compound	symmetry	method	static Kurtz–Perry coefficient dKP [pm/V]	static SHG coefficient d for parallel polarizations in the optimal direction [pm/V]
CsLiBe₂I₄Br₂	P1	r²SCAN, static, by perturbation theory	2.04	3.97